DFT results

Crystal & Case & Method & Remark & Result \\
\hline
pristine W(110) & reaction [C3H9O3Si]* + HfCp(NMe2)3 → NMe2* + [C3H9O3Si]Hf(C5H5)(NMe2)2* (HfCp(NMe2)3 = (cyclopentadienyl)tris(dimethylamido)hafnium) at a full inhibitor layer of trimethoxy(phenyl)silane (bound by SiPh(OMe)3 → SiC9H13O3* + ½ H2; 1.3 per nm²), 1.48 nm² supercell, gas pressure 10 Pa & transition-state theory on optB88-vdW//r2SCAN+rVV10 & not checked against measurements; a product has no bond to the surface, and might desorb; other bonds change too; with estimated vibrations & log10 of the net rate per site in s⁻¹, ignoring competing reactions (150 °C) -21.2; log10 of the net rate per site in s⁻¹, ignoring competing reactions (250 °C) -18.0; log10 of the net rate per site in s⁻¹, ignoring competing reactions (350 °C) -16.2 \\
amorphous Si$_{3}$N$_{4}$ film surface with NH$_{2}$ and NH site densities of 4.3 and 4.3 nm⁻², respectively & reaction [C2H4S2]H* + HfCl4 → [C2H4S2]HfCl3* + HCl at a full inhibitor layer of 1,2-ethanedithiol (bound by ethanedithiol + NH2* → C2H5S2* + NH3; 3.4 per nm²), 1.16 nm² supercell, gas pressure 10 Pa & transition-state theory on r2SCAN+rVV10 & not checked against measurements; its edge-sharing tetrahedra may be unusually reactive; one patch of a glass that a learned potential made; the reference layer relaxed to a lower form; the slab has a lower form; with estimated vibrations & log10 of the net rate per site in s⁻¹, ignoring competing reactions (150 °C) -0.4; log10 of the net rate per site in s⁻¹, ignoring competing reactions (250 °C) 0.2; log10 of the net rate per site in s⁻¹, ignoring competing reactions (350 °C) 0.1 \\
dried amorphous SiO$_{2}$ surface exposing strained Si sites (free OH density 1.4 nm⁻²) & reaction O-H* + GeCl4 → O-GeCl3* + HCl, 1.45 nm² supercell, gas pressure 10 Pa & transition-state theory on optB88-vdW//r2SCAN+rVV10 & r2SCAN+rVV10 missed its lab check on sticking probabilities; one patch of a glass that a learned potential made; the slab has a lower form & log10 of the net rate per site in s⁻¹, ignoring competing reactions (150 °C) -5.1; log10 of the net rate per site in s⁻¹, ignoring competing reactions (250 °C) -4.2; log10 of the net rate per site in s⁻¹, ignoring competing reactions (350 °C) -3.6; log10 of the net rate per site in s⁻¹, ignoring competing reactions (450 °C) -3.1 \\
pristine Ru(0001) & reaction HfCp(NMe2)3 → C11H22HfN3* + H* (by C-H scission; HfCp(NMe2)3 = (cyclopentadienyl)tris(dimethylamido)hafnium) at a full inhibitor layer of acetic acid (bound by AcOH → C2H3O2* + ½ H2; 7.6 per nm²), less one molecule per cell,, 1.57 nm² supercell, gas pressure 10 Pa & transition-state theory on r2SCAN+rVV10 & not checked against measurements; a product has no bond to the surface, and might desorb; assumes that the H is carried off; with estimated vibrations & log10 of the net rate per site in s⁻¹, ignoring competing reactions (150 °C) -14.0; log10 of the net rate per site in s⁻¹, ignoring competing reactions (250 °C) -12.7; log10 of the net rate per site in s⁻¹, ignoring competing reactions (350 °C) -11.7 \\
TiN (100), bare & reaction MoCl5 → MoCl5* (between the inhibitors) at a full inhibitor layer of methanethiol (bound by MeSH → CH3S* + ½ H2; 6.2 per nm²), less one molecule per cell,, 1.78 nm² supercell, gas pressure 10 Pa & transition-state theory on r2SCAN+rVV10 & not checked against measurements; from a constrained structure, not a true saddle; its electronic state is in doubt; the adsorbed precursor is ionized, so this holds only at about one per cell; the product can fall back, so it assumes a further step that takes 1 s; the top may be a constrained point on the way into the layer; with estimated vibrations & log10 of the net rate per site in s⁻¹, ignoring competing reactions (250 °C) 4.1; log10 of the net rate per site in s⁻¹, ignoring competing reactions (400 °C) 3.4; log10 of the net rate per site in s⁻¹, ignoring competing reactions (550 °C) 0.1 \\
amorphous Al$_{2}$O$_{3}$ surface bearing 7.2 OH groups per nm² & reaction Mo(CO)6 → Mo(CO)5* + CO at a full inhibitor layer of 2,2,6,6-tetramethyl-3,5-heptanedione (enol) (bound by Hthd + OH* → C11H19O2* + H2O; 1.8 per nm²), less one molecule per cell,, 1.11 nm² supercell, gas pressure 10 Pa & transition-state theory on rev-vdW-DF2//r2SCAN+rVV10 & not checked against measurements; one patch of a glass that a learned potential made; the slab has a lower form; with estimated vibrations & log10 of the net rate per site in s⁻¹, ignoring competing reactions (150 °C) -8.6; log10 of the net rate per site in s⁻¹, ignoring competing reactions (250 °C) -7.1; log10 of the net rate per site in s⁻¹, ignoring competing reactions (350 °C) -6.1 \\
pristine Cu(111) & reaction [C4H9S]* + Hf(NMe2)4 → NMe2* + [C4H9S]Hf(NMe2)3* (Hf(NMe2)4 = tetrakis(dimethylamido)hafnium) at a full inhibitor layer of diethyl sulfide (bound by Et2S → C4H9S* + ½ H2; 2.7 per nm²), 1.48 nm² supercell, gas pressure 10 Pa & transition-state theory on optB88-vdW//r2SCAN+rVV10 & not checked against measurements; the product can fall back, so it assumes a further step that takes 1 s; with estimated vibrations & log10 of the net rate per site in s⁻¹, ignoring competing reactions (150 °C) -26.9; log10 of the net rate per site in s⁻¹, ignoring competing reactions (250 °C) -25.3; log10 of the net rate per site in s⁻¹, ignoring competing reactions (350 °C) -24.2 \\
amorphous HfO$_{2}$ surface bearing 6.7 OH groups per nm² & reaction O-H* + HfCp(NMe2)3 → O-Hf(C5H5)(NMe2)2* + HNMe2 (HfCp(NMe2)3 = (cyclopentadienyl)tris(dimethylamido)hafnium) at a full inhibitor layer of trichloro(propyl)silane (bound by Si(nPr)Cl3 + H* → SiC3H7Cl2* + HCl; 2.5 per nm²), less one molecule per cell,, 1.19 nm² supercell, gas pressure 10 Pa & transition-state theory on HSE06-D3(BJ)//r2SCAN+rVV10 & not checked against measurements; a surface atom is drawn up, over an unknown barrier; from a constrained structure, not a true saddle; one patch of a glass that a learned potential made; the top may be a constrained point on the way into the layer; with estimated vibrations & log10 of the net rate per site in s⁻¹, ignoring competing reactions (150 °C) -11.8; log10 of the net rate per site in s⁻¹, ignoring competing reactions (250 °C) -10.9; log10 of the net rate per site in s⁻¹, ignoring competing reactions (350 °C) -10.3 \\
amorphous Ta2O5 with 4.7 OH per nm² & reaction O-[C5H13O2Si]* + MoO2Cl2 → O-MoO2Cl* + [C5H13O2Si]Cl at a full inhibitor layer of trimethoxy(propyl)silane (bound by Si(nPr)(OMe)3 + H* → SiC5H13O2* + CH4O; 1.6 per nm²), less one molecule per cell,, 1.27 nm² cell, gas at 10 Pa & transition-state theory on ωB97M-V//r2SCAN+rVV10 & not checked against measurements; an unconfirmed saddle; one patch of a glass that a learned potential made; the separated products may be too high; the slab has a lower form; with estimated vibrations & log10 of the net rate per site in s⁻¹, ignoring competing reactions (250 °C) -8.0; log10 of the net rate per site in s⁻¹, ignoring competing reactions (400 °C) -6.4; log10 of the net rate per site in s⁻¹, ignoring competing reactions (550 °C) -5.3 \\